Formula  Symmetry  Theory  Volume per atom [A^3/atom]
ScMn3Pd12  P4/mmm  MACE-MPA-0 (machine-learned potential)  16